r²SCAN+rVV10 predicts that fluorinated ZnO(10-10) (wurtzite, rearranged, with F) following O → 2 F substitution at 2.2 sites/nm² (periodic surface cell, 1.34 nm² in area) (remark: a rebuilt layer, which a real surface needn't reach; from a provisional projection) has an ICOHP_avg(F–Zn) for introduced F bound to 3 Zn (the highest of them more than 0.6 Å above that F) of -1.11 eV and an average F-Zn bond order (ICOBI) for added F bonded to 3 Zn (at least one of them more than 0.6 Å above the F) of 0.12.